r2SCAN+rVV10 run on amorphous zinc boron germanium silicon oxide (Zn0.4B0.24Ge0.18Si0.18O1.48) (remark: a learned potential made the glass) finished: mass density = 3.840 g/cm³, Young modulus = 74.3 GPa, mean number of nearest neighbours around a cation = 3.97, mean bond distance = 1.768 Å, ΔE_form = -2.14 eV/atom
r2SCAN+rVV10 run on a-Se-Ga (17 at.% Ga, balance Se) (remark: a learned potential made the glass) finished: mass density = 4.444 g/cm³, Young modulus = 18.0 GPa, average coordination number = 2.48, mean bond distance = 2.397 Å, ΔE_form = -0.187 eV/atom
DFT (r2SCAN) run on Co-B-Y amorphous alloy (15 at.% B and 9 at.% Y, balance Co) (remark: a learned potential made the glass) finished: mass density = 7.756 g/cm³, average coordination number = 11.9, mean bond distance = 2.522 Å, ΔE_form = -0.00123 eV/atom
DFT (r2SCAN) run on amorphous Zn77Ge13Si10 oxide (remark: a learned potential made the glass) finished: εs = 11.6
DFT (r2SCAN) run on amorphous Si68Al19Ca13 oxynitride with 40% N (remark: a learned potential made the glass) finished: εs = 7.99
r2SCAN with HSE06's shift run on a-Si31.1B10.4O20.5N38.1 (remark: a learned potential made the glass) finished: calculated optical gap E_opt from Tauc extrapolation = 4.58 eV, refractive index at 633 nm = 1.801
r2SCAN+rVV10 run on amorphous hafnium lanthanum aluminum oxide (Hf0.43La0.39Al0.18O1.715) (remark: a learned potential made the glass) finished: mass density = 7.127 g/cm³, Young modulus = 116 GPa, mean number of nearest neighbours around a cation = 6.21, mean bond distance = 2.250 Å, ΔE_form = -3.68 eV/atom
DFT (r2SCAN) run on a-Si25.6Al16.4O22.6N35.4 (remark: a learned potential made the glass) finished: εs = 8.31